Calculated properties

When Cl interstitial in amorphous In-Ga-Zn-O (In:Ga:Zn = 2:3:1) is calculated with HSE06 (remark: a learned potential made the glass; not checked against measurements; a lower hop is often missed; one hop doesn't show how mobile it is), the site-to-site standard deviation of the lowest single-hop migration barrier of Cl in charge state -1 is 0.55 eV. We ran DD-PBE0 on interstitial H in amorphous In-Sn oxide (In:Sn = 1:1) (remark: a learned potential made the glass; not checked against measurements) and found that its standard deviation over sites of the lowest single-hop barrier for proton transfer to another O, charge +1 is 0.37 eV.